Simulation summary

Crystal & Case & Theory & Remark & Bader charge on F in the ground state [e] & Bader charge on core-ionised F, counting the hole's positive charge [e] & Bader electron gain ΔN of the adsorbate in response to core ionization (overestimates the transferred charge) \\
\hline
pristine AlN (10-10) facet & F atom (bonded to B, and to Al of the surface; one of 2 alike) of intact adsorbed BF3, surface coverage 1.08 nm⁻² & r²SCAN on r²SCAN+rVV10 geometries & at best metastable, as a reacted form is lower; a bond of the surface opens & -0.87 & -0.06 & 0.18 \\